In2Al4AsSb5 in P3m1, trigonal, at the lattice parameters of Ga2Al4AsSb5 by r2SCAN (remark: without LO-TO splitting) → maximum zone-center phonon frequency (no LO-TO splitting) 374 cm-1
wurtzite AlN in P63mc, hexagonal by PBEsol → stiffness matrix element C44 111.7 GPa, VRH Poisson's ratio 0.253, longitudinal sound speed in the polycrystalline material 10.54 km s⁻¹, polycrystalline transverse sound velocity 6.066 km s⁻¹, Debye temperature ΘD from the average sound velocity 917.1 K [experiment: C44 120 GPa (wurtzite, 300 K), Poisson's ratio 0.238 (ceramic, hot pressed, 2 um grains, 1% voids), longitudinal speed of sound 10127 m/s, or 10.127 km/s (wurtzite), transverse speed of sound 6333 m/s (wurtzite), Debye temperature 680 °C (wurtzite)]